DFT results

| formula | symmetry | case | method | remark | result |
|---|---|---|---|---|---|
| monoclinic HfO$_2$ | - | cobalt interstitial (Co$_\text{i}$), charge 0, spin 1/2, about C1 symmetry, nucleus: O with 1 Co at 1.98 Å and 4 Hf at 2.17 to 2.32 Å, 1.98 Å from the atom with the most spin | hybrid DFT (HSE06) | - | isotropic ¹⁷O hyperfine coupling a -13.5 MHz; axial ¹⁷O hyperfine coupling b (A∥ = a + 2b) -1.55 MHz; quadrupole coupling eQVzz/h of ¹⁷O -2.47 MHz; field-gradient asymmetry η 0.72; net spin on the atom (in its Voronoi cell) -0.014 electrons; net s spin on the atom (in its PAW sphere) 0.001 electrons |
| α-quartz SiO$_2$ | - | hydrogen–aluminum complex (H$_\text{i}$–Al$_\text{Si}$), charge -1, spin 1/2, about C1 symmetry, nucleus: O with 2 Si at 1.60 to 1.61 Å, 2.34 Å from the atom with the most spin | DD-PBE0 on HSE06 geometries | this charge is never the stable one | isotropic ¹⁷O hyperfine coupling a -30.3 MHz; axial ¹⁷O hyperfine coupling b (A∥ = a + 2b) -4.07 MHz; quadrupole coupling eQVzz/h of ¹⁷O -5.71 MHz; net spin on the atom (in its Voronoi cell) 0.023 electrons |
| α-Al2O3 | R-3c | Ge on Al's site next to a vacancy of Al, charge 0, spin 1, about C1 symmetry, nucleus: O with 3 Al at 1.77 to 1.85 Å, 3.11 Å from the atom with the most spin | DD-PBE0 on HSE06 geometries | the ground state is unsure | isotropic ¹⁷O hyperfine coupling a -4.66 MHz; axial ¹⁷O hyperfine coupling b (A∥ = a + 2b) -3.00 MHz; quadrupole coupling eQVzz/h of ¹⁷O -2.00 MHz; net spin on the atom (in its Voronoi cell) 0.034 electrons |
| InGaZnO4 | P2/m | W on In's site next to a vacancy of In, Ga and Zn ordered in rows, charge +2, spin 1, on the In site with 6 O at a mean 2.19 Å and the In site with 6 O at a mean 2.19 Å, about C2 symmetry, nucleus: O with 2 Ga at 1.87 to 2.20 Å and 2 Zn at 1.97 Å, 2.94 Å from the atom with the most spin, mean of 2 alike | hybrid DFT (HSE06) | - | isotropic ¹⁷O hyperfine coupling a -1.84 MHz; axial ¹⁷O hyperfine coupling b (A∥ = a + 2b) -2.31 MHz; net spin on the atom (in its Voronoi cell) 0.023 electrons; net s spin on the atom (in its PAW sphere) 0.001 electrons; net p spin on the atom (in its PAW sphere) 0.022 electrons |